First-principles data

crystal & space group & system & functional & remark & result & experimental value \\
\hline
Al1 Hf1 Na1 O4 & I$\bar{4}$, #82 & on the lattice of NaAlVO4 & HSEsol & - & computed minimum vertical band gap 6.275 eV & - \\
K1 Rb1 S4 Sb2 & C2, #5 & +1.6% biaxial strain in the (001) plane & HSE & - & computed minimum vertical band gap 2.566 eV; E$_{strained}$ − E$_{unstrained}$ 1.275 meV per atom; avg. in-plane stress (+ = tension) 0.381 GPa & - \\
Be1 O4 Zn3 & I$\bar{4}$2m, #121 & at 5 GPa & DD-PBE0 & - & computed minimum vertical band gap 4.259 eV & - \\
La2 O1 S2 & Ibam, #72 & - & HSE & - & computed minimum vertical band gap 2.172 eV & - \\
Ba1 S5 Sr4 & I4/mmm, #139 & - & revM06 & - & computed minimum vertical band gap 4.737 eV & - \\
Bi1 Br1 Ca1 S2 & C2/m, #12 & - & HSE & - & computed minimum vertical band gap 2.916 eV & - \\
I2 O2 Sr2 Zn1 & C2/m, #12 & - & HSE & - & computed minimum vertical band gap 4.530 eV & - \\
Au2 Cs1 F3 & Immm, #71 & - & HSE & doubtful: it relaxed to a cell whose proportions differ from the given one's by over 8% & computed minimum vertical band gap 2.508 eV & - \\
GeSiO4 & I41md & -1% uniaxial strain along [110] & AM05 & - & computed minimum vertical band gap 3.027 eV & - \\
Al1 S6 Sb2 Sc1 & R3m, #160 & - & DD-r²SCANH & - & computed minimum vertical band gap 1.713 eV & - \\
InGa3Sb4 & Pmm2 & - & r²SCANh & - & computed minimum vertical band gap 0.666 eV & Ga0.75In0.25Sb (alloy, F-43m): band gap 0.5 eV (polycrystal, 300 K, electrical and optical) \\
Cd1 S2 Zn1 & P$\bar{4}$m2, #115 & at 0.5 GPa & GGA-PBEsol & - & computed minimum vertical band gap 1.372 eV & - \\
high-pressure clinoenstatite (MgSiO3) & C2/c & at 2 GPa & mBJ & - & computed minimum vertical band gap 7.031 eV & MgSiO3 (enstatite, Pbca) at ambient pressure: band gap 8.8 eV (300 K, normal-incidence specular reflectance) \\
As1 Li6 Sb1 & P$\bar{6}$m2, #187 & - & HSE & - & computed minimum vertical band gap 2.222 eV & - \\
Ra1 S2 & C2/c, #15 & -0.8% biaxial strain in the (001) plane & optB86b-vdW & - & computed minimum vertical band gap 1.754 eV & - \\
Bi1 Mg3 N1 & Pm$\bar{3}$m, #221 & at 10 GPa & HSE & - & computed minimum vertical band gap 1.624 eV & - \\